Calculated properties

| crystal | symmetry | theory | result |
|---|---|---|---|
| Fe10AlB3 | Fm-3m | DFT (r2SCAN) | incompressibility 187 GPa |
| BeAg₂SiSe₄(010) | Pc | DFT (r2SCAN) | ionization energy 6.0 eV |
| AlIn₃Sc₄ | P4/mmm | DFT (r2SCAN) | incompressibility 74 GPa |
| Hg27NS26 | F-43m | HSEsol | computed band-gap energy 0.0 eV |